DFT results

formula, space group, method, energy separation between the two highest valence bands [eV]
C12H16N2, P2_1/c, r2SCAN+rVV10, 0.00
C9H11Cd2NO13, P-1, r2SCAN+rVV10, 0.01
AuF5Na, P-1, DFT (r2SCAN), 0.01
C11H16O3, C222_1, r2SCAN+rVV10, 0.00